Computed values

BaIrRhO6 (P312, No. 149), neutral oxygen interstitial, 27-atom host supercell by DFT-PBEsol -> D(E) averaged from about 0.4 eV below to about 0.4 eV above EF 0.647 states/eV per atom
ordered CdS0.2Se0.8 (I-4m2, No. 119), (100) face, film 6.4 angstroms in thickness by PET-MAD-S 1.6 (machine-learned potential) -> surface energy σ 0.42 J/m^2
Sr2In (I4/mmm), neutral In-on-Sr antisite, 27-atom cell, In-rich by DFT-PBEsol -> E_form -0.10 eV
Cu2HfS2Se (C2/m), (001) surface, 19.9 Å film by DFT-HSE06 -> calculated band gap 1.56 eV
HfPd4Au4 (I4/mmm) by DFT-r2SCAN -> D(E) averaged from about 0.2 eV below to about 0.2 eV above EF 0.213 states/eV per atom
K4Hf3TiS8 (R-3m) by DFT-r2SCAN -> theoretical density 4.777 g/cm3, nearest-neighbor distance averaged over all atoms 2.693 Å, a 7.369 Å, lattice constant c 22.09 Å, average bond length from Hf to its 6 closest atoms 2.579 Å, average bond length from Ti to its 6 closest atoms 2.552 Å
Ba2IrO3 (Immm, No. 71) by DFT (LDA) (remark: doubtful: it includes the strain energy of another functional's geometry) -> ΔEf -2.27 eV atom⁻¹
VPdTe4 (Cm) by MS0 -> D(E) averaged from about 0.2 eV below to about 0.2 eV above EF 0.413 states/eV per atom, spin polarization near the Fermi level 2.97 %, max. atomic spin moment ms 1.458 μ_B
Ca4Au2Ge (R-3m, No. 166) by DFT-HSE06 (remark: doubtful: it includes the strain energy of another functional's geometry) -> ΔEf -0.62 eV atom⁻¹
Pt2AuCu (R-3m, No. 166), (10-10) face, film 8.0 angstroms in thickness by DFT-r2SCAN -> D(E) averaged from about 0.2 eV below to about 0.2 eV above EF 0.737 states/eV per atom
Zr6SnGeSi2 (Amm2) by DFT-r2SCAN -> calculated band gap 0.00 eV
La5GaSe4 (I4/m, No. 87), (100) face, film 9.6 angstroms in thickness by HISS -> calculated band gap 0.00 eV
SrCaNi3 (P3m1, No. 156), (11-20) face, film 8.0 angstroms in thickness by DFT (LDA) -> D(E) averaged from about 0.2 eV below to about 0.2 eV above EF 1.177 states/eV per atom
Zr3Pt2NiAl3 (P-62m) by DFT-HSE06 -> calculated band gap 0.00 eV
akimotoite (MgSiO3) (R-3), As substituting for Si, 1 in 8 by mBEEF -> total spin magnetic moment of the cell 0.999 μ_B, max. atomic spin moment ms 0.274 μ_B
Ta2VRu5 (Pbam, No. 55) by DFT-r2SCAN -> D(E) averaged from about 0.4 eV below to about 0.4 eV above EF 0.496 states/eV per atom